Calculated properties

| compound | symmetry | system | functional | remark | result |
|---|---|---|---|---|---|
| amorphous oxide with a metal composition of In:Ga:Zn = 1:4:1 | - | O atom (bonded to 1 In and 2 Ga; 2.99 Å from the defect) at interstitial H (charge -1; as a hydroxyl; nearest metals Ga at 2.5 Å, Zn at 2.7 Å, In at 2.7 Å, Ga at 3.0 Å and In at 3.0 Å) | HSE06 on r2SCAN geometries | such values missed their lab check; a learned potential made the glass; it may ionize in a larger cell; metals trap two of the electrons, and in HSE06 such forms are almost never as stable as charge +1; includes a lasting rearrangement of the glass | ¹⁷O NMR quadrupolar coupling parameter C_Q 4.55 MHz |
| wurtzite GaN with 16.7% Ca and 16.7% Si on the cation sublattice | - | (0001) film, ε_xx = ε_yy = -2%, single SQS cell (Ga32Ca8Si8N48), lowest unconstrained switching pathway found, 48 f.u. switched | r2SCAN meta-GGA | not checked against measurements | polarisation switching barrier 80.4 meV per formula unit |
| monoclinic ZrO2 | P21/c | N on O's site, on the O site with 3 Zr neighbours at a mean 2.09 Å, net spin 0 μB at charge +1 and 1 μB at charge 0 | HISS | one charge is never the lowest (negative U); a lower electronic state was found; from an extrapolated curve; such values missed their lab check | ΔE_rel at q = 0, initial geometry q = +1 4.59 eV |
| molybdenum film growth reaction MoF6(g) + 2 Al(CH3)3(g) → Mo(s) + 2 AlF3(g) + 3 C2H6(g) | - | - | CCSD(T) with measured sublimation enthalpies | - | Δ_rH(298 K) -10.41 eV |
| TiBr3F + HF → TiBr2F2 + HBr TS (protolysis, gas phase) | - | reaction path with 2S+1 = 1 | ωB97X-D3(BJ) | - | d(H–Br) of the forming bond 1.63 Å; Mayer bond order of the forming H-Br bond 0.56 |
| GaSb (F-43m) with Ca on 3.12% of the Ga sites (5.5×10²⁰ cm⁻³) | - | periodic array of neutral dopants, at the undoped r2SCAN+rVV10 lattice, site symmetry 3m, no spin-orbit coupling | TASK on r2SCAN geometries | the same calculation in HSE06 missed its lab check; another form is close in energy, and other methods may prefer it | calculated change in the gap between the host-like VBM and CBM on doping -0.007 eV |
| cobalt atom replacing aluminum at the Σ3 [1-10](112) symmetric tilt grain boundary in RhAl of CsCl type | - | ground-state solute position, one solute per 0.87 nm² of boundary | r2SCAN meta-GGA | - | closest Co-Al separation at the solute atom 2.48 Å; closest Co-Rh separation at the solute atom 2.58 Å; Co solute charge from Bader analysis 0.17 e; m_Hirshfeld of the Co solute 2.02 μ_B; Voronoi volume V_V of solute Co 13.9 Å^3 |
| rutile SnO2 | - | pair made of Sb incorporated on the Sn sublattice and In incorporated on the Sn sublattice (SbSn–InSn), +1 charge state, S = 1/2, symmetry close to Cs | DD-PBE0 on HSE06 geometries | - | combined contribution of all indium atoms to the net spin magnetisation 0.00 electrons; combined contribution of all oxygen atoms to the net spin magnetisation 1.02 electrons; combined contribution of all antimony atoms to the net spin magnetisation 0.00 electrons; combined contribution of all tin atoms to the net spin magnetisation -0.01 electrons |
| ferroelectric LiTaO3 | R3c | interstitial Au | r2SCAN meta-GGA | the guest may have taken a host atom's site; this charge state isn't settled | nearest-neighbour Au–O distance, charge state +3 2.15 Å |
| Cl-terminated Si(100)-(2×1) (one Cl per dimer atom) | - | C atom (bonded to H, C and N; one of 2 alike) of intact adsorbed imidazole, adsorption density 0.85 nm⁻² | PBEsol ΔSCF on r2SCAN+rVV10 geometries | not checked against measurements; a bond of the surface opens; less sure, as electrons probably drifted into a level that the hole pulls down | core-level C 1s binding-energy shift (relative to C bonded to H, C and N in gaseous imidazole, a mean over 2 such atoms) 0.58 eV |
| tetragonal AlInP2 | P-4m2 | Hf incorporated on the Al sublattice (HfAl), under the most favourable growth conditions for the dopant, Δμ_Hf = -2.71 eV and Δμ_Al = -1.33 eV relative to the elemental phases | r2SCAN with HSE06 band edges + a polaron self-interaction correction | not checked against measurements | formation energy E_f of the defect with charge 0 for a Fermi level at the top of the valence band 2.38 eV |
| amorphous ternary oxide containing indium and gallium in a mole ratio of 1 to 2 | - | Ga atom (bonded to 4 O; 3.13 Å from the defect) at an O vacancy (charge +2; the missing O was bonded to 2 In and 1 Ga; nearest metals In at 1.6 Å, Ga at 2.6 Å, In at 2.6 Å, Ga at 3.1 Å and Ga at 3.6 Å) | r2SCAN meta-GGA | such values missed their lab check; a learned potential made the glass; includes a lasting rearrangement of the glass | gallium-71 quadrupolar coupling C_Q 25.0 MHz; EFG tensor asymmetry 0.38 |
| chlorinated m-HfO2(-111), Cl areal density 9.2 × 10¹⁴ cm⁻² | - | reaction Hf* + 4 Cl* + PF3(g) → Hf vacancy + HfCl4(PF3)(g) at a top Hf atom (originally bonded to 4 O and 3 Cl), in-plane supercell area: 1.31 nm2 | ωB97M-V//r2SCAN+rVV10 | not checked against measurements; includes the strain of a crowded layer; may include a rearrangement of the surface | overall reaction energy per removed atom 1.56 eV |
| aqueous-phase Y–O bond breaking by the HF2⁻ anion in yttrium silicate modeled by the Y(OH)2(H2O)-OSi(OH)3 cluster | - | 3 additional explicit H₂O, etchant at 1 mol L⁻¹, path starting with binding of the new group at the metal center | ωB97M-V/SMD//B3LYP-D4 | this method missed its lab check; includes the metal's uptake of water; the metal may hold too few waters; forms with a further bridge, which can be much lower, were left out | G(TS2) − ΣG(isolated reactants) for the Y–F bond-forming step at 25 °C -82.2 kJ mol⁻¹; TS3 free energy vs. free reactants (Y-O bond rupture, 25 °C) -78.3 kJ mol⁻¹ |
| H interstitial in amorphous Ga-Sn-O (Ga:Sn = 1:1) | - | Sn–H configuration (1.68 Å), 2.29 Å between H and the closest O, charge state q = -1 | r2SCAN meta-GGA | a learned potential made the glass; this method's wavenumbers just missed their lab check | maximum harmonic vibrational wavenumber of H 2036 cm^-1; Bader charge on H -0.29 e |
| gaseous BCl2(NC4H8) | - | name: dichloro(pyrrolidino)borane | binary-encounter-Bethe (BEB) theory on Hartree-Fock orbitals with an ωB97M-V threshold | not checked against measurements | electron energy at the ionization cross section maximum 76 eV |
| 2H-WS2 | P63/mmc | C on S's site next to N on S's site, 2H polytype, at the measured lattice, charge -1, C3v symmetry | RPBE | - | length of the defect's C-N bond 1.697 Å |
| attack of the F⁻ ion on Si(SiH3)3–Br (a cluster mimicking halogen-etched silicon) with Si–Br bond cleavage under aqueous conditions | - | microsolvated by 3 extra waters, 1 mol/L etchant, associative route | ωB97M-V/C-PCM//B3LYP-D4 | this method missed its lab check; no saddle was found, so a constrained structure stands in for it | ΔG_TS2 relative to the free reactants (Si-Br breaking, T = 25 °C) -48.2 kJ mol⁻¹ |
| the aqueous cleavage of the Si-N bond of Si(NH2)2(OH)-NH2 (a cluster model of silicon nitride) by two HF | - | 3 further explicit waters, etchant at 1 mol/L, its parts already together, associative path | LC-ωPBE-D3(BJ)/SMD//B3LYP-D4 | this method missed its lab check | ΔG_RC relative to isolated reactants (T = 25 °C) -16.5 kJ mol⁻¹; ΔG of TS1 for Si-F bond formation at 25 °C with respect to the separate reactants -1.1 kJ mol⁻¹; ΔG(INT1, adduct) at 25 °C relative to separated reactants -54.4 kJ mol⁻¹; TS2 free energy referenced to the free reactants (H-transfer step, T = 25 °C) -49.9 kJ mol⁻¹; Gibbs free energy change from the separated reactants to the second intermediate, an adduct, at 25 °C -98.3 kJ mol⁻¹; TS3 free energy vs. free reactants (Si-N bond rupture, 25 °C) -46.4 kJ mol⁻¹ |
| Ge_3≡Ge• + H near the GeO2/Ge(110) interface | - | d_int = 0.9 Å (in Ge, from interface #1) | HSE06 hybrid DFT | one site in one model; a lower structure may be missing; not checked against measurements | ΔE_rxn for passivation (ref. molecular H2, E_F at Ge midgap, neg. = exothermic) -0.61 eV |
| CH3C(CH3)NCCH2 adsorbed on Ni/Si-terminated NiSi(010) (axes b < a < c) | - | - | RPBE//rev-vdW-DF2 | the same calculation in rev-vdW-DF2 missed its lab check | ΔE_f (vs. CH4(g), NH3(g), H2(g)) 5.91 eV |
| (01-11) trigonal SiO2 surface | P3121 | stepped α-quartz surface, 16.7 Å slab, in-plane cell a = 7.31 Å, b = 9.83 Å, γ = 110°, one of the slab's two surfaces, O site at 0.85 Å depth below the outermost atom | r2SCAN meta-GGA | the slab may have begun to change phase, so it may depend on the thickness; the clean faces are a reconstruction, which may need heat to form; may depend on the slab's thickness; the indices depend on the axes' setting, which may be turned 180° about c from the usual one | Bader effective charge Q -1.62 e; minimum O-Si distance 1.616 Å |
| rocksalt MgO | - | Hg incorporated on the Mg sublattice (HgMg), charge -1, spin 1/2, about Oh symmetry, nucleus: Mg with 6 O at 2.10 to 2.11 Å, 5.15 Å from the atom with the most spin, mean of 24 alike | r2SCAN on HSE06 geometries | - | magnesium-25 quadrupole coupling constant eQV_zz/h 0.45 MHz; net spin within the atom's Voronoi cell 0.001 electrons |
| amorphous In-Zn oxide (In:Zn = 5:1) | - | O atom (of a hydroxyl; neighbours In at 2.15 Å (which has 5 O), In at 2.23 Å (5 O), In at 2.44 Å (6 O); H at 0.983 Å; 0.98 Å from the defect) at interstitial H (charge +1; as a hydroxyl; nearest metals In at 2.6 Å, In at 2.8 Å, In at 2.9 Å, In at 2.9 Å and In at 3.1 Å) | r2SCAN ΔSCF | a learned potential made the glass; without the cell's charged background, about 0.2 eV higher per unit of positive charge | O 1s core-level shift (CLS) from the mean O binding energy in the pristine film 1.76 eV |
| AlH3(N(CH3)3) adsorbed on Al-terminated Ni2Al3(10-11) | - | - | rev-vdW-DF2 | - | shortest adsorbate-surface Al-Al bond length 2.64 Å; minimum adsorbate–surface Al–Ni distance 2.75 Å; minimum adsorbate–surface H–Al distance 1.74 Å; internal Al-N bond length of the adsorbate 2.08 Å; largest C-N bond length inside the adsorbate 1.49 Å; largest Al-H bond length inside the adsorbate 1.80 Å |
| BCl3(ads) on Rh(100) | - | - | r2SCAN+rVV10//rev-vdW-DF2 | the same calculation in rev-vdW-DF2 missed its lab check | E_ads (negative if bound) -2.02 eV; ΔE_f (vs. HCl(g), BH3(g), H2(g)) -4.43 eV |
| clean Ir(111) surface | - | band of the wag of CH2 bonded to C and Ir (mixed with the rock of CH3 bonded to C; 2 modes per cell) at the reacting site after the step ZnEt* → Zn* + Et* (earlier: ZnEt2 dissociates at its bond to Et), slab model with a cell area of 1.0 nm² | r2SCAN+rVV10 | noisy force constants; the product may have lower forms | proportion of the band due to the named motion 60 % |
| carbon diffusion from below toward the Ru(10-11) surface | - | carbon at 1.5 atoms/nm², resurfacing from the most favorable site at most 2.15 Å deep to the most favorable surface site | r2SCAN+rVV10 + harmonic transition-state theory on rescaled rev-vdW-DF2 geometries and vibrations | the same calculation in rev-vdW-DF2 missed its lab check | log₁₀(k/s⁻¹) at 200 °C 13.0; log₁₀(k/s⁻¹) at 300 °C 13.1; log₁₀(k/s⁻¹) at 400 °C 13.1 |
| second transition state in the aqueous cleavage of the Si-Sb bond of SiF3-SbH2 (a cluster model of antimony-doped silicon) by water | - | 3 further explicit waters, in pure water, associative path; at this point: Si-Sb breaks | B3LYP-D4/C-PCM | - | internuclear distance of the scissile Si–Sb bond to the leaving group 3.416 Å; magnitude of the imaginary wavenumber 95 cm^-1 |
| adsorbed Co(CH2CHCH2)(CO)3 on CoSi(100) (mixed Co/Si termination, 14.1 Si/nm² preadsorbed) | - | periodic surface cell of 1.56 square nanometres | r2SCAN+rVV10//rev-vdW-DF2 | the same calculation in rev-vdW-DF2 missed its lab check on clean surfaces; the surface itself rearranges; the slab's lower magnetic state isn't used | E_ads (negative if bound) -0.89 eV |
| orthorhombic TiSi2 | Fddd | Be incorporated on the Si sublattice (BeSi) | RPBE on r2SCAN geometries | not checked against measurements | solution energy of Be relative to bulk Be and bulk Si 1.03 eV |
| 3C-SiC | F-43m | N at an interstitial site (N_i), 3C polytype, charge 0, C2v symmetry, local vibrational mode: the highest of 4, mainly a stretch of C-N | PBEsol at r2SCAN's lattice | - | wave number within the harmonic approximation 1306 cm^-1 |